Calculated properties

With HSE06+D3, we obtain for WCl6 (R-3) a unit-cell parameter a of 6.322 Å, a unit-cell edge length c of 17.20 Å, a crystal density of 3.319 g/cc, an average nearest-neighbour interatomic distance of 2.280 Å, a shortest Cl–neighbor distance in the first coordination shell of 2.280 Å and a longest Cl–X distance (X = first-shell neighbor) of 2.280 Å. Measurements on WCl6 (R-3) find a = 6.088, c = 16.68 Å (α) and a density of 3.52 g/cm³ (288 to 298 K).
With GAM, we obtain for cubic antiperovskite Mg$_{3}$NSb a volume per atom of 17.0 Å³ per atom.
With r²SCAN, we obtain for LiCuGa2Se2S2 (C2) an E$_{form}$ of -0.87 eV atom⁻¹.
Calculations on InGaSe2I2 (Cm) (-1.5% biaxial strain in the (010) plane) with HSE06+D3(BJ) yield a volume per atom of 30.5 Å³ per atom.
With GGA-PBEsol, we obtain for tetragonal CdGaZr$_{4}$ (No. 97) (uniaxial strain ∥ [110]: +1%) a volume per atom of 20.8 Å³ per atom.
Calculations on Sr2K2NiO2Se2 (I4/mmm) with GGA-PBEsol yield an E$_{form}$ of -1.39 eV atom⁻¹.
Calculations on Fe7Pd (Im-3m) with DFT-LDA yield a volume per atom of 11.2 Å³ per atom.
With mTASK, we obtain for orthorhombic AlAs$_{3}$In$_{2}$ (No. 20) a harmonic mean of the directional hole effective masses of 0.194 m₀.
Calculations on Ti2CuAl8 (P4/mmm) with HSE yield a density of electronic states g(E) within roughly 0.4 eV on either side of the Fermi level of 0.385 states/eV per atom.
Calculations on tetragonal HfPd$_{2}$Si$_{4}$V (No. 123) with DFT-LDA yield a density of electronic states g(E) within roughly 0.2 eV on either side of the Fermi level of 0.560 states/eV per atom.
Calculations on sulvanite-type Cu$_{3}$Te$_{4}$V with r²SCAN yield an E$_{form}$ of -0.31 eV atom⁻¹.
With PET-MAD-S 1.6 (machine-learned potential), we obtain for rhombohedral As$_{4}$BGa$_{2}$In (No. 160) a B$_{0}$ of 69 GPa.
With PET-MAD-S 1.6 (machine-learned potential), we obtain for orthorhombic AlB$_{4}$Zr (No. 47) (SL with (m, n) = (1, 1)) a volume per atom of 9.7 Å³ per atom.
With PET-OMat-S (machine-learned potential), we obtain for monoclinic Al$_{3}$AsInSb$_{3}$ (No. 8) an E$_{form}$ of -0.19 eV atom⁻¹.
Calculations on triclinic Au$_{8}$HfScZn$_{2}$ (No. 2) (1.5 GPa) with r²SCAN yield a unit-cell parameter a of 4.986 Å, a unit-cell parameter b of 6.962 Å, a unit-cell edge length c of 7.093 Å, a crystal density of 15.47 g/cc, an average nearest-neighbour interatomic distance of 2.762 Å and a shortest Zn–neighbor distance in the first coordination shell of 2.688 Å.
With r²SCAN, we obtain for rhombohedral LaNbO$_{6}$Sr$_{2}$ (No. 148) (remark: without LO-TO splitting) a maximum zone-center phonon frequency (no LO-TO splitting) of 757 cm⁻¹.
Calculations on orthorhombic AsGa$_{3}$P$_{2}$ (No. 44) with GGA-PBEsol yield a volume per atom of 20.9 Å³ per atom.
With r2SCAN+D3(BJ), we obtain for Zn2PN3 (Cmc21) (+1% uniaxial strain along [100]) an average high-frequency dielectric constant of 5.026 and a static refractive index n(0) averaged over directions of 2.242.
Calculations on tetragonal GaIn$_{3}$Sb$_{4}$ (No. 115) with HSE yield a C33 of 70.12 GPa, a C44 of 32.66 GPa, a VRH Poisson's ratio of 0.264, a Vickers hardness predicted by an empirical model of 3.867 GPa, a polycrystalline longitudinal elastic wave velocity v$_{l}$ of 3.783 km s⁻¹ and a polycrystalline shear wave velocity of 2.142 km s⁻¹.
With HSE, we obtain for La3Au3SbP2H3 (R3) (on the lattice of La3Au3SbAs2H3) a lowest zone-centre optic mode frequency (negative when imaginary) of 50.89 cm⁻¹.
Calculations on TiTa4Mo (P-1) with r²SCAN yield a volume per atom of 17.4 Å³ per atom.
Calculations on LuCo2BGe (I4mm) with MACE-MPA-0 (machine-learned potential) yield a C44 of 75.46 GPa, a VRH Poisson's ratio of 0.266, a polycrystalline longitudinal elastic wave velocity v$_{l}$ of 4.639 km s⁻¹, a polycrystalline shear wave velocity of 2.619 km s⁻¹ and a θ$_{D}$^el of 368.7 K.
With PET-OMat-S (machine-learned potential), we obtain for orthorhombic Al$_{3}$As$_{2}$Sb (No. 44) (+3% (010) biaxial strain) a lattice thermal conductivity at room temperature, averaged over x, y and z of 30.24 W/m·K and a direction-averaged lattice contribution to the thermal conductivity at room temperature with every element isotopically pure of 30.76 W/m·K.
Calculations on O₆SSrZr (P312) with GGA-PBEsol yield a Voigt–Reuss–Hill shear modulus of 47.23 GPa, a polycrystalline Young's modulus (Hill) of 123.8 GPa, a C11 of 247.7 GPa, a C12 of 139.1 GPa and a C13 of 52.33 GPa.